First-principles data

When SnPbGeSi [P-4m2] (2 + 2 superlattice) is calculated with DFT-PBEsol (remark: doubtful: the k-mesh, or the interpolation on it, may be too coarse), the average DOS within approximately ±0.4 eV of the Fermi level is 0.100 states/eV per atom.